Computed values

compound & symmetry & functional & result \\
\hline
Ag3F8 & P21/c & DFT-r2SCAN & dE_g/dP -2.6 meV/GPa; calculated derivative of the band gap with respect to ln V 0.07 eV; calculated V(∂Eg^dir/∂V) 0.09 eV; logarithmic derivative of the magnetic moment with respect to volume 0.06; K 26.5 GPa \\
Rb2BiUTe4 & P2/m & DFT-HSE06 & calculated VBM–CBM gap 1.2 eV \\
Fe₂ThGe₂ & I4/mmm, tetragonal & DFT-HSE06 & calculated VBM–CBM gap 0.0 eV \\
Sc8ZnGa2 & C2/m & DFT-r2SCAN & principal EFG component Vzz at the Zn site 1.23 ×10²¹ V/m²; η of the EFG at Zn 0.90; unsigned quadrupole coupling constant (QCC) of Zn 3.62 MHz; highest NQR transition frequency for Zn 0.973 MHz; principal EFG component Vzz at the Ga site 3.20 ×10²¹ V/m²; η of the EFG at Ga 0.89 \\
CsRbS2 & Pnma & r2SCAN+rVV10 shifted to the HSE06 gap & static index of refraction (electronic only) 1.80; optical dielectric constant 3.26; 589 nm refractive index 1.85; Δn (long-wavelength limit) 0.191; birefringence value (Δn) at λ = 589 nm 0.215; Abbe number Vd 21 \\
ZnPt₃B & C2/m, monoclinic & DFT-r2SCAN & Pt 5d electron count per atom (filled states) 9.0; Pt 5d-band center vs. EF (occupied states) -3.64 eV; Zn 3d electron count per atom (filled states) 10; Zn 3d-band center vs. EF (occupied states) -7.23 eV; B 2p electron count per atom (filled states) 2.5; B 2p-band center vs. EF (occupied states) -5.41 eV \\
AlSr₂Si₂ & C2/m, monoclinic & DFT-r2SCAN & maximum ρλ over the transport axes 61.3 ×10⁻¹⁶ Ω m² \\
Bi₃O₄Br & Pnna, orthorhombic & DFT-r2SCAN & calculated VBM–CBM gap 3.0 eV \\
AuY₃N & Cmcm, orthorhombic & DFT-r2SCAN & shear elastic modulus 41.9 GPa; Young's modulus 109 GPa; Poisson's ratio 0.30; crystal density 7.38 g/cm3; K 93.1 GPa; universal anisotropic index 0.25 \\
Mn₂TlK₃Br₈ & P3̄m1, trigonal & r2SCAN+U+rVV10 shifted to the HSE06 gap & static index of refraction (electronic only) 1.75; optical dielectric constant 3.07; 589 nm refractive index 1.80; Δn (long-wavelength limit) 0.056; birefringence value (Δn) at λ = 589 nm 0.060; Abbe number Vd 23 \\
C₁₂H₁₀Br₂FeN₂O₆ & P2₁/c, monoclinic & r2SCAN+rVV10 & shear elastic modulus 12.3 GPa; Young's modulus 32.0 GPa; Poisson's ratio 0.30; crystal density 2.35 g/cm3; K 23.3 GPa; universal anisotropic index 2.7 \\
ordered YPt₂In₀.₅Al₁.₅ & P4̄m2, tetragonal & DFT-r2SCAN & DOS at EF with SOC 0.51 per eV per atom \\
FrK2TaTe4 & I-42m & r2SCAN+rVV10 & calculated VBM–CBM gap 1.5 eV \\
InAg₂Nd & Fm3̄m, cubic & DFT-r2SCAN & E_f -0.4 eV/atom \\
CaBiF5 & C2/c & DFT-r2SCAN & Bi 6s electron count per atom (filled states) 1.9; Bi 6s-band center vs. VBM (occupied states) -7.16 eV; Bi 6p electron count per atom (filled states) 0.9; Bi 6p-band center vs. VBM (occupied states) -4.19 eV; F 2p electron count per atom (filled states) 5.7; F 2p-band center vs. VBM (occupied states) -2.76 eV \\
Sr2Ti2O5 & Cmmm & r2SCAN+U & average Bader volume of Sr 16.0 Å3; average Bader volume of Ti 10.3 Å3; average Bader volume of O 13.3 Å3 \\
CrHfC & P6̄2m, hexagonal & DFT-r2SCAN & plasma frequency 2.36 eV; root mean square (RMS) electron velocity on the Fermi surface 3.02 ×10⁵ m/s; product of electrical resistivity ρ and carrier mean free path λ 28.8 ×10⁻¹⁶ Ω m²; plasma frequency along the direction where it is lowest 1.67 eV; highest plasma frequency ωp in any direction 3.33 eV; ρλ product along the best axis 14.0 ×10⁻¹⁶ Ω m² \\
V₅O₉ & P1, triclinic & r2SCAN+U & V 3d electron count per atom (filled states) 3.0; V 3d-band center vs. VBM (occupied states) -3.50 eV; O 2p electron count per atom (filled states) 4.9; O 2p-band center vs. VBM (occupied states) -4.71 eV \\
GaMg & C2/m, monoclinic & DFT-r2SCAN & Im ε_inter at ħω = 0.5 eV 134; Im ε_inter at ħω = 0.75 eV 81; Im ε_inter at ħω = 1 eV 56; Im ε_inter at ħω = 1.25 eV 48; Im ε_inter at ħω = 1.5 eV 37; Im ε_inter at ħω = 2 eV 21 \\
Cs2AcScSe4 & P2/m & r2SCAN+rVV10 & me*[010] 0.46 m_e; me* (11° from [101]) 0.70 m_e; me* (2° from [101̄]) 1.1 m_e \\
Hf3TaAl8 & R3m & DFT-r2SCAN & unscreened plasma energy of the conduction electrons 3.50 eV; minimum principal-axis bare plasma energy ħω_p,min 3.44 eV; lowest bulk plasmon energy 17.31 eV; fraction of incident sunlight absorbed by an opaque specimen 42 %; luminous transmittance of a 10 nm thick film 15 %; width of the hyperbolic region 0.00 eV \\
Au₆SrBa₈ & R3̄, rhombohedral & r2SCAN+rVV10 & Fermi-level DOS projected onto Ba 5d orbitals (per eV per Ba atom) 0.62; Fermi-level DOS projected onto Sr 4d orbitals (per eV per Sr atom) 0.31; Fermi-level DOS projected onto Au 5d orbitals (per eV per Au atom) 0.019 \\
MnGa2Br6Cl2 & C2/m & r2SCAN+U+rVV10 & energy above the convex hull 0.0 meV per atom; crystal density 3.77 g/cm3 \\
SrMg3Rh2 & P6/mmm & DFT-r2SCAN & volume-specific absorption cross-section σ_abs/V of a small sphere in H₂O (400–700 nm) 23 μm²/μm³; volume-specific absorption cross-section σ_abs/V of a small sphere in H₂O (700–1350 nm) 6.8 μm²/μm³ \\